P4Rh6Y (space group No. 174) by r²SCAN => density 8.76 g/cm³
bismuth arsenide (BiAs) (space group No. 160) by r2SCAN+rVV10 => mean Bader charge (Bi) 0.62 e, mean Bader charge (As) -0.62 e